Simulation summary

## LiAsSe2 (010) (space group Cc, monoclinic)
RPBE results
remark: relaxed again to a volume 13% larger than its try's
DFT (RPBE) adsorption energy for H*: 0.84 eV

## Cu2CoB2O6 (space group P21/c, monoclinic), neutral O-site vacancy (V_O)
r2SCAN+U results
M_tot(with vacancy) − M_tot(pristine): 2 μ_B

## TaTe5 (space group Cmcm, orthorhombic)
r2SCAN+D4 results
net magnetic moment μ: 0.00 Bohr magnetons per atom

## HfGeO4 (space group I41/a, tetragonal)
r²SCAN results
position of the hole polaron level relative to the valence band edge: 1.56 eV
energy gain upon hole self-trapping: 0.501 eV

## SiAsS (space group P-1, triclinic)
HSE06 results
theoretical direct band gap: 2.49 eV
theoretical E_gap with SO coupling: 2.04 eV

## RbEr2Cu3Se5 (space group Cmcm)
r²SCAN results
elastic shear modulus: 32 GPa
modulus of elasticity: 79 GPa

## Sr16Ge7O28(PO4) (space group P1)
r2SCANh results
mean atomic volume: 14.9 A^3/atom

## Mg17HgAl11 (space group Cm, monoclinic)
r²SCAN results
elastic shear modulus: 26 GPa
modulus of elasticity: 68 GPa